Stillinger-Weber (force field) gives trigonal Cd5Hg3S8 in P3m1, trigonal (-1.6% (11-20) biaxial strain) an energy relative to the unstrained cell of 5.042 meV/atom and a mean in-plane stress, positive in tension of -2.040 GPa.
CHGNet 0.3.0 (machine-learned potential) gives a nanosheet of Sb4SSeTe4 (uniaxial ε = +2% along the shortest lattice translation) an energy relative to the unstrained cell of 0.407 meV/atom and a uniaxial stress, positive in tension of 0.203 N/m.
r²SCAN+D3(BJ) gives monoclinic gold(III) chloride in P21/c, monoclinic (-0.5% (001) biaxial strain) an energy relative to the unstrained cell of 0.149 meV/atom and a mean in-plane stress, positive in tension of -0.051 GPa.
GFN1-xTB (tight binding) gives kawazulite (Bi2Te2Se) (under uniaxial strain of +1.5% in the [11-20] direction) an energy relative to the unstrained cell of 0.654 meV/atom and a uniaxial stress, positive in tension of 0.471 GPa.
DFT (r2SCAN) predicts that tetragonal K2NaLaF6 in I4/m, tetragonal (-0.75% (001) biaxial strain) has an energy relative to the unstrained cell of 0.703 meV/atom and a mean in-plane stress, positive in tension of -0.514 GPa.
DFT (PBEsol) gives orthorhombic K2SI3Br3 in Fmm2, orthorhombic (+1.6% (001) biaxial strain) an energy relative to the unstrained cell of 0.784 meV/atom and a mean in-plane stress, positive in tension of 0.230 GPa.
vdW-DF2 predicts that trigonal WMo2S2Te4 in P3m1, trigonal (under uniaxial strain of +2% in the [11-20] direction) has an energy relative to the unstrained cell of 3.185 meV/atom and a uniaxial stress, positive in tension of 1.960 GPa.
MACE-MPA-0 (machine-learned potential) predicts that tetragonal Ag6SnSO8 in I41/amd, tetragonal (+2% (110) biaxial strain, out-of-plane dimension fixed) has an energy relative to the unstrained cell of 4.114 meV/atom and a mean in-plane stress, positive in tension of 2.009 GPa.
DFT (r2SCAN) gives monoclinic Y6ScInN8 in C2/m, monoclinic (+2% (001) biaxial strain, out-of-plane dimension fixed) an energy relative to the unstrained cell of 13.94 meV/atom and a mean in-plane stress, positive in tension of 7.919 GPa.
rVV10 predicts that orthorhombic C2H6Cl5TaTe in Cmc21, orthorhombic ([010], [001] shear strain component = +3.6%) has an energy relative to the unstrained cell of 0.465 meV/atom and a shear stress of 0.238 GPa.
PET-OMat-S+D3(BJ) (machine-learned potential) predicts that triclinic Ga6AlBN4As4 in P1, triclinic (-1.5% (001) biaxial strain) has an energy relative to the unstrained cell of 4.277 meV/atom and a mean in-plane stress, positive in tension of -3.063 GPa.
hybrid DFT (HSE06) predicts that tetragonal Fe5Pt4Ni in P4/mmm, tetragonal (under uniaxial strain of +1.5% in the [001] direction, other dimensions fixed) (remark: doubtful) has an energy relative to the unstrained cell of 2.747 meV/atom.
DFT (r2SCAN) gives HgZn3STe3 in R3m (-0.75% biaxial strain in the (0001) plane) an energy relative to the unstrained cell of 0.982 meV/atom and a mean in-plane stress, positive in tension of -0.713 GPa.
PET-OMat-S (machine-learned potential) gives monoclinic NbPt3 in P21/m, monoclinic (-3.6% (010) biaxial strain) an energy relative to the unstrained cell of 55.17 meV/atom and a mean in-plane stress, positive in tension of -14.79 GPa.
DFT (r2SCAN) predicts that rock salt tin telluride (under uniaxial strain of -0.8% in the [001] direction) has an energy relative to the unstrained cell of 0.863 meV/atom and a uniaxial stress, positive in tension of -1.063 GPa.
DFT (PBEsol) gives wurtzite CdO in P63mc (-2% uniaxial strain along [11-20]) an energy relative to the unstrained cell of 0.949 meV/atom and a uniaxial stress, positive in tension of -0.934 GPa.